Computed values

A dilute solid solution of manganese in Co₂Ta₉S₆ (#189) was studied in r2SCAN (remark: it replaces Co; with a chemical potential of -0.43 eV for the replaced atom), where its solution energy relative to the elemental solute equals 0.15 eV.